DFT results

Q: What does MACE-MPA-0+D3(BJ) (machine-learned potential) give for GaIn4Sb3As2 (Cm, #8)?
A: The incompressibility is 49 GPa.

Task: estimate the PBEsol result for MgCdZn2O4 (R3m).
Answer: incompressibility 124 GPa